Compound	Space group	Functional	Result
SrAs3	C2/m	Meep, on r2SCAN	contrast of the mask's dense lines 93.6 %; mask's difference in best focus between two pitches 9.0 nm
CuZn2AlTe4	I-42m	DFT-r2SCAN	density 5.43 g/cm³; energy above competing phases 0 meV/atom; cohesive energy 2.94 eV/atom